compound  symmetry  functional  result
Zr4CS  C2/m  r²SCAN  R(450 nm) 42 %; R(550 nm) 49 %; R(633 nm) 51 %; R(650 nm) 51 %
tetragonal BaPdGe3  I4mm  r²SCAN  Ge 4p orbital occupancy per atom 2.8; occupied Ge 4p band centre relative to EF -3.07 eV
LaAgZnAl  F-43m  r²SCAN  V/N 21.2 Å3/atom
orthorhombic MnPd4Au  Cmmm  r²SCAN  Mn 3d orbital occupancy per atom 5.4; occupied Mn 3d band centre relative to EF -3.03 eV; Pd 4d orbital occupancy per atom 9.4; occupied Pd 4d band centre relative to EF -2.41 eV; Au 5d orbital occupancy per atom 9.7; occupied Au 5d band centre relative to EF -4.52 eV
triclinic Tl2NiAsF6  P-1  r2SCAN+U shifted to the HSE06 gap  RI at 589 nm (vibration direction 49° from a) 1.93; refractive index at 589 nm for light polarized at 25° to b 2.01; index of refraction at 589 nm for light polarized 40° from the c-axis 2.30
orthorhombic Ti4Rh3Cu4  Immm  r²SCAN  E_f -0.46 eV/atom
ZnInBr3  P1  r2SCAN+rVV10  average net Bader charge per Zn atom 1.01 e; average net Bader charge per In atom 0.76 e; average net Bader charge per Br atom -0.59 e
SrPdZnGa2  I-4m2  r²SCAN  ε2^inter(0.5 eV) 52; ε2^inter(0.75 eV) 40; ε2^inter(1 eV) 21; ε2^inter(1.25 eV) 18; ε2^inter(1.5 eV) 19; ε2^inter(2 eV) 15
TlNdAg2S3  Pnma  r²SCAN  average net Bader charge per Tl atom 0.61 e; average net Bader charge per Ag atom 0.36 e; average net Bader charge per Nd atom 1.95 e; average net Bader charge per S atom -1.09 e
Tl2LaAcS4  P2/m  r2SCAN+rVV10  effective mass mn* for electrons 6° away from the a axis 1.3 m₀; electron m* (∥ b) 1.7 m₀; effective electron mass at 6° to the ab-plane normal 1.8 m₀
K2HgBrCl3  R-3m  r2SCAN + spin-orbit coupling  spin splitting of the valence band 0.00 meV; valence-band spin-splitting constant 0.00 eV Å; conduction-band spin splitting 0.00 meV; coefficient α of the linear-in-k spin splitting in the conduction band 0.00 eV Å
TaNbRu  P3m1  r²SCAN  Ta 5d orbital occupancy per atom 3.8; occupied Ta 5d band centre relative to EF -2.87 eV; Nb 4d orbital occupancy per atom 4.3; occupied Nb 4d band centre relative to EF -2.40 eV; Ru 4d orbital occupancy per atom 7.2; occupied Ru 4d band centre relative to EF -3.23 eV